cubic VAg₃Te₄ (space group P-43m, No. 215) by DFT (PBEsol) -> V/N 30.9 Å^3/atom
orthorhombic Al₃AgY₄ (space group Pmmm, No. 47) by SOGGA -> V/N 22.7 Å^3/atom